formula; system; method; remark; result
deprotonation of [Au(CH2N5)(H2O)] to [Au(CH2N5)(OH)]⁻ and H⁺ in aqueous solution; ligand, in any protonation state: 5-aminotetrazolate; ωB97M-V/SMD//B3LYP-D4 with 12 explicit outer waters plus a DLPNO-CCSD(T) correction found without them; "the same calculation in ωB97M-V/SMD missed its lab check; the method's mean absolute error on like measurements is 1.9 log units"; pKa at 25 °C 5.8
solution-phase equilibrium [Sn(C2H4NO2)(H2O)2]⁺ ⇄ [Sn(C2H4NO2)(OH)(H2O)] + H⁺ (solvent: water); ligand, in any protonation state: glycinate; r²SCAN-D4/SMD//B3LYP-D4 with 12 explicit outer waters; "the same calculation in ωB97M-V/SMD missed its lab check; the method's mean absolute error on like measurements is 2.6 log units"; pKa at 25 °C 1.2
acid dissociation [Bi(HSO4)(H2O)7]²⁺ ⇌ [Bi(SO4)(H2O)6]⁺ + H2O + H⁺ in water; ligand, in any protonation state: sulfate; ωB97M-V/SMD//B3LYP-D4 with 12 explicit outer waters plus a DLPNO-CCSD(T) correction found without them; "the same calculation in ωB97M-V/SMD missed its lab check; the method's mean absolute error on like measurements is 1.9 log units"; pKa at 25 °C -4.7
deprotonation of [Co(C2H5O7P2)(H2O)3] to [Co(C2H4O7P2)(H2O)3]⁻ and H⁺ in aqueous solution; ligand, in any protonation state: 1-hydroxyethane-1,1-diphosphonate; LC-ωPBE-D3(BJ)/SMD//B3LYP-D4 with no outer waters and a literature proton hydration energy; "the same calculation in ωB97M-V/SMD missed its lab check; the method's mean absolute error on like measurements is 4.1 log units; a ligand is largely a radical, so the oxidation state is only formal"; pKa at 25 °C 2.4
the aqueous equilibrium [Mn(C3H2O4)(H2O)4] ⇌ [Mn(C3H2O4)(OH)(H2O)3]⁻ + H⁺; ligand, in any protonation state: malonate; ωB97M-V/C-PCM//B3LYP-D4 with no outer waters and a literature proton hydration energy; the same calculation in ωB97M-V/SMD missed its lab check; pKa at 25 °C 13.9
[Bi(C2H5NO2)(OH)(H2O)3]2+ = [Bi(C2H4NO2)(OH)(H2O)3]+ + H+ (aqueous); ligand, in any protonation state: glycinate; ωB97M-V/SMD//B3LYP-D4 with no outer waters and a literature proton hydration energy; "this method missed its lab check; the method's mean absolute error on like measurements is 4.1 log units"; "pKa at 25 °C -0.9; standard Gibbs energy of reaction at 25 °C -4.9 kJ/mol"
deprotonation of [Hf(H3SiO4)2(OH)2(H2O)2] to [Hf(H3SiO4)2(OH)3(H2O)]⁻ and H⁺ in aqueous solution; ligand, in any protonation state: silicate; r²SCAN-D4/SMD//B3LYP-D4 with 12 explicit outer waters; "the same calculation in ωB97M-V/SMD missed its lab check; the method's mean absolute error on like measurements is 2.6 log units"; pKa at 25 °C 2.9
acid dissociation [Cd(C2H3O2)(H2O)6]⁺ ⇌ [Cd(C2H3O2)(OH)(H2O)3] + 2 H2O + H⁺ in water; ligand, in any protonation state: acetate; r²SCAN-D4/SMD//B3LYP-D4 with no outer waters and a literature proton hydration energy; "the same calculation in ωB97M-V/SMD missed its lab check; the method's mean absolute error on like measurements is 4.0 log units"; pKa at 25 °C 8.8
ionization of the monoanion [Ru(C6H4O2)2(H2O)2]⁻ to the dianion [Ru(C6H4O2)2(OH)(H2O)]²⁻ and H⁺ in aqueous media; ligand, in any protonation state: catecholate; PBE0-D3(BJ)/SMD//B3LYP-D4 with no outer waters and a literature proton hydration energy; "the same calculation in ωB97M-V/SMD missed its lab check; the method's mean absolute error on like measurements is 4.1 log units"; pKa at 25 °C 12.3
[Ce(C2H7O7P2)(H2O)6]2+ = [Ce(C2H6O7P2)(H2O)6]+ + H+ (aqueous); ligand, in any protonation state: 1-hydroxyethane-1,1-diphosphonate; LC-ωPBE-D3(BJ)/SMD//B3LYP-D4 with no outer waters and a literature proton hydration energy; "the same calculation in ωB97M-V/SMD missed its lab check; the method's mean absolute error on like measurements is 4.1 log units"; pKa at 25 °C 0.3
uptake of one H2O molecule by [Ge(H3SiO4)2(OH)2](aq) yielding [Ge(H3SiO4)2(OH)3]⁻(aq) plus H⁺(aq); ligand, in any protonation state: silicate; LC-ωPBE-D3(BJ)/SMD//B3LYP-D4 with no outer waters and a literature proton hydration energy; "the same calculation in ωB97M-V/SMD missed its lab check; the method's mean absolute error on like measurements is 4.1 log units"; pKa at 25 °C 9.3
[Y(C2H3O2)(H2O)6]2+ = [Y(C2H3O2)(OH)(H2O)5]+ + H+ (aqueous); ligand, in any protonation state: acetate; ωB97M-V/SMD//B3LYP-D4 with 12 explicit outer waters plus a DLPNO-CCSD(T) correction found without them; "the same calculation in ωB97M-V/SMD missed its lab check; the method's mean absolute error on like measurements is 1.9 log units"; pKa at 25 °C 7.9
the aqueous equilibrium [Y(NH2OH)(H2O)7]³⁺ ⇌ [Y(NH2O)(H2O)6]²⁺ + H2O + H⁺; ligand, in any protonation state: hydroxylamine; ωB97M-V/SMD//B3LYP-D4 with 12 explicit outer waters; "this method missed its lab check; the method's mean absolute error on like measurements is 1.6 log units"; "pKa at 25 °C 8.0; standard Gibbs energy of reaction at 25 °C 45.7 kJ/mol"
[Cr(C4H5O6)(H2O)4]2+ = [Cr(C4H4O6)(H2O)4]+ + H+ (aqueous); ligand, in any protonation state: L-tartrate; PBE0-D3(BJ)/SMD//B3LYP-D4 with no outer waters and a literature proton hydration energy; "the same calculation in ωB97M-V/SMD missed its lab check; the method's mean absolute error on like measurements is 4.1 log units"; pKa at 25 °C -7.0
deprotonation of [Au(HSO4)(H2O)] to [Au(SO4)(H2O)]⁻ and H⁺ in aqueous solution; ligand, in any protonation state: sulfate; PBE0-D3(BJ)/SMD//B3LYP-D4 with 12 explicit outer waters; "the same calculation in ωB97M-V/SMD missed its lab check; the method's mean absolute error on like measurements is 2.2 log units; a species often fell apart among outer waters"; pKa at 25 °C -2.8
aqueous deprotonation with ligand loss [Sc(C2H6O7P2)(H2O)5]⁺ → [Sc(C2H5O7P2)(H2O)4] + H2O + H⁺; ligand, in any protonation state: 1-hydroxyethane-1,1-diphosphonate; r²SCAN-D4/SMD//B3LYP-D4 with 12 explicit outer waters; "the same calculation in ωB97M-V/SMD missed its lab check; the method's mean absolute error on like measurements is 2.6 log units"; pKa at 25 °C 1.2